DFT results

Task: estimate the r²SCAN+U result for Rb2TiO3 (Cmce).
Answer: net magnetic moment μ 0.0 Bohr magnetons per atom

Task: estimate the r2SCAN result for the (013) surface plane of YMgAlB6 (yttrium magnesium aluminum boride) (Pmma).
Answer: workfunction 3.9 eV